First-principles data

Ca-Mg-In compound CaMgIn (No. 139) by PBEsol => density of states within about 0.4 eV of the Fermi level 0.679 states/eV per atom
lithium indium bismuth sulfide LiIn2BiS2 (No. 119) by LDA => density of states within about 0.4 eV of the Fermi level 0.142 states/eV per atom
iron oxide Fe2O3 (No. 167), P atom occupying an O lattice site, 1 in every 24 substituted by SOGGA => density of states within about 0.4 eV of the Fermi level 0.934 states/eV per atom, spin polarisation near the Fermi level -39.59 %, largest spin moment on one atom 3.546 μB
hafnium niobium boride HfNb2B4 (No. 71) by r2SCAN => density of states within about 0.4 eV of the Fermi level 0.167 states/eV per atom
lanthanum iridium germanide LaIr4Ge6 (No. 121) by PBEsol => density of states within about 0.4 eV of the Fermi level 0.327 states/eV per atom, shear modulus (Hill average) 66.55 GPa, Young's modulus (Hill average) 175.8 GPa, elastic constant C11 280.2 GPa, elastic constant C12 95.19 GPa, elastic constant C13 102.5 GPa
PdPtSi (P4/nmm) by PBEsol => density of states within about 0.4 eV of the Fermi level 0.225 states/eV per atom, shear modulus (Hill average) 60.28 GPa, Young's modulus (Hill average) 164.5 GPa, elastic constant C11 261.4 GPa, elastic constant C12 177.2 GPa, elastic constant C13 144.1 GPa
Ni-Cu compound NiCu3 (No. 123), neutral antisite Ni on the Cu sublattice (next to 12 Cu), simulation box of 32 atoms by BEEF-vdW => density of states within about 0.4 eV of the Fermi level 0.781 states/eV per atom
MgNi3 (P-4m2), Pd substituting for Ni (12-fold site), 11.1% Pd by SCAN+rVV10 => density of states within about 0.4 eV of the Fermi level 1.053 states/eV per atom
silver tin antimonide AgSnSb (No. 61) by r2SCAN (remark: doubtful: the k-mesh, or the interpolation on it, may be too coarse) => density of states within about 0.4 eV of the Fermi level 0.379 states/eV per atom
Co3Ag3Cu (R3m), Au substituting for Ag (site 2 of 3), 16.7% Au by r2SCAN => density of states within about 0.4 eV of the Fermi level 0.606 states/eV per atom, spin polarisation near the Fermi level -57.90 %, net spin moment of the cell 11.07 μB, largest spin moment on one atom 2.011 μB
titanium oxide Ti4O5 (No. 87), Cd atom occupying a Ti lattice site, 1 in every 16 substituted by AM05 => density of states within about 0.4 eV of the Fermi level 0.418 states/eV per atom
calcium nickel zinc antimonide Ca3Ni2Zn2Sb4 (No. 164), neutral vacancy on the Ni sublattice, simulation box of 33 atoms by MGGAC => density of states within about 0.4 eV of the Fermi level 0.453 states/eV per atom, spin polarisation near the Fermi level -28.87 %, net spin moment of the cell 1.986 μB, largest spin moment on one atom 0.352 μB
Ba-Mg-Al compound BaMg8Al4 (No. 139), neutral antisite Al on the Mg sublattice (10-fold site), simulation box of 52 atoms by PBEsol => density of states within about 0.4 eV of the Fermi level 0.405 states/eV per atom
L12 Ni3Sn (No. 221), As atom occupying a Sn lattice site, 1 in every 8 substituted by TM => density of states within about 0.4 eV of the Fermi level 0.720 states/eV per atom
W-Ru-Ga compound WRu2Ga (No. 123) by r2SCAN => density of states within about 0.4 eV of the Fermi level 0.574 states/eV per atom
WPd4 (R-3m), Pt substituting for Pd (next to 12 Pd), 1 in 28 by HSE06 => density of states within about 0.4 eV of the Fermi level 0.786 states/eV per atom
SnSi5C2 (Pmm2) by r2SCAN => density of states within about 0.4 eV of the Fermi level 0.255 states/eV per atom
Pt-Ni compound Pt5Ni3 (No. 123) by r2SCAN => density of states within about 0.4 eV of the Fermi level 0.938 states/eV per atom, spin polarisation near the Fermi level -51.93 %, largest spin moment on one atom 1.060 μB
Zr3CuAl3Si2 (P31m) by WC (remark: doubtful: the average over energy may be far from the value at the Fermi level itself, and can even change the other way) => density of states within about 0.4 eV of the Fermi level 0.402 states/eV per atom
V8Ga4BC3 (No. 160) by r2SCAN => density of states within about 0.4 eV of the Fermi level 0.510 states/eV per atom, energy of mixing from V2GaC and V2GaB in the R3m structure -6.119 meV/atom
Ru2Pt5AgAl7 (Cm), Si substituting for Al (site 4 of 7), 1 in 21 by PBEsol (remark: doubtful: the cells may differ in a second way, such as a distortion that only some of them made, so their differences needn't come from the stated change) => density of states within about 0.4 eV of the Fermi level 0.599 states/eV per atom
C15 TaV2 (Fd-3m), Pb substituting for V, 1 in 16 by HSEsol => density of states within about 0.4 eV of the Fermi level 0.508 states/eV per atom
zirconium iridium boride Zr2Ir6B (No. 123), Sc atom occupying a Zr lattice site, 1 in every 8 substituted by HISS => density of states within about 0.4 eV of the Fermi level 0.238 states/eV per atom
fluorite-type PtSn2, Zn atom occupying a Pt lattice site, 1 in every 8 substituted by r2SCAN (remark: doubtful) => density of states within about 0.4 eV of the Fermi level 0.360 states/eV per atom